{"formula": "Sr2La3H13", "sg": "C2", "case": "element: H, temperature: 600, vacancies: 2", "xc": "PET-MAD, by classical dynamics", "base-10 logarithm of the hydrogen tracer diffusivity D* (or its upper bound) at 600 K and 2% vacancies on the H sublattice, by MD using a universal MLIP [cm²/s]": -5.23, "log σ_ion (or upper bound) for H from uMLIP MD at T = 600 K and 2% H-site vacancy concentration [S/cm]": 0.08, "Arrhenius barrier E_act for H diffusion at a vacancy fraction of 2% on H sites, by MD with a universal ML force field [eV]": 0.24}